{"formula": "gaseous InH3", "case": "name: indium trihydride", "xc": "binary-encounter-Bethe (BEB) theory on G0W0 levels//ωB97X-D3(BJ)", "remark": "not checked against measurements", "k_ion (Maxwellian electrons, kBT = 2 eV) [m³/s]": 1.9e-16, "k_ion (Maxwellian electrons, kBT = 3 eV) [m³/s]": 1.5e-15, "k_ion (Maxwellian electrons, kBT = 5 eV) [m³/s]": 9.3e-15, "k_ion (Maxwellian electrons, kBT = 10 eV) [m³/s]": 4.5e-14}
{"formula": "gaseous Ti(SiMe3)(OMe)3", "case": "name: trimethoxo(trimethylsilyl)titanium", "xc": "binary-encounter-Bethe (BEB) theory on Hartree-Fock orbitals with an ωB97M-V threshold", "remark": "not checked against measurements", "k_ion (Maxwellian electrons, kBT = 2 eV) [m³/s]": 7.8e-16, "k_ion (Maxwellian electrons, kBT = 3 eV) [m³/s]": 5.5e-15, "k_ion (Maxwellian electrons, kBT = 5 eV) [m³/s]": 3.4e-14, "k_ion (Maxwellian electrons, kBT = 10 eV) [m³/s]": 1.8e-13}
{"formula": "gaseous MoOClI", "case": "name: chloroiodooxomolybdenum", "xc": "binary-encounter-Bethe (BEB) theory on G0W0 levels//ωB97X-D3(BJ)", "remark": "not checked against measurements", "k_ion (Maxwellian electrons, kBT = 2 eV) [m³/s]": 5e-16, "k_ion (Maxwellian electrons, kBT = 3 eV) [m³/s]": 4e-15, "k_ion (Maxwellian electrons, kBT = 5 eV) [m³/s]": 2.4e-14, "k_ion (Maxwellian electrons, kBT = 10 eV) [m³/s]": 1.2e-13}
{"formula": "gaseous IrS3", "case": "name: iridium trisulfide", "xc": "binary-encounter-Bethe (BEB) theory on G0W0 levels//ωB97X-D3(BJ)", "remark": "not checked against measurements; spin-contaminated", "k_ion (Maxwellian electrons, kBT = 2 eV) [m³/s]": 7.3e-16, "k_ion (Maxwellian electrons, kBT = 3 eV) [m³/s]": 5.4e-15, "k_ion (Maxwellian electrons, kBT = 5 eV) [m³/s]": 3.1e-14, "k_ion (Maxwellian electrons, kBT = 10 eV) [m³/s]": 1.4e-13}